First-principles data

| formula | symmetry | system | method | volume [Å³/atom] |
|---|---|---|---|---|
| monoclinic Ti5Cd2 | #12 | - | r2SCAN meta-GGA | 18 |
| AsOF | Cc | +1% biaxial strain in the (100) plane | r²SCAN+D3(BJ) | 17 |